compound & system & method & remark & result \\
\hline
F at the Σ5 (001) twist grain boundary in fcc Ir & most stable site, one solute atom per 0.74 nm² & r²SCAN & - & closest F-Ir separation at the solute atom 2.03 Å; q_Bader of the F solute -0.66 e; F solute Voronoi volume 15.6 Å^3 \\
interfacial F in the Ir(111)/SiO2(0001) coincidence interface (crystalline SiO2, α-quartz structure, O-terminated) & most favorable segregation site, 1 solute per 0.83 nm², supercell with 13:4 surface cells, rotation angle 13.9°, in-plane strains in SiO2 of -0.4% and -0.4% & r²SCAN & an idealized interface, with no sites tried inside the SiO2; the partner has distorted; a lower, rearranged form isn't counted & closest F-Ir separation at the solute atom 1.92 Å; closest F-O separation at the solute atom 2.49 Å; q_Bader of the F solute -0.60 e; F solute Voronoi volume 14.4 Å^3 \\